First-principles data

Within r²SCAN, Zn2SnO4 (Cmmm) is found to have a strongest infrared line of 387 cm-1, a strongest infrared line's intensity of 1069 km/mol, a total infrared intensity of 4172 km/mol and a highest polar longitudinal frequency of 733 cm-1.